Simulation summary

Q: What does r2SCAN meta-GGA give for CuSeO4 in P-1, #2 (at T = 300 K)?
A: The frequency at 90% cumulative lattice thermal conductivity is 191 cm⁻¹.

Task: estimate the r2SCAN meta-GGA result for berlinite (AlPO4) in P3121, #152 (at T = 300 K).
Answer: frequency at 90% cumulative lattice thermal conductivity 270 cm⁻¹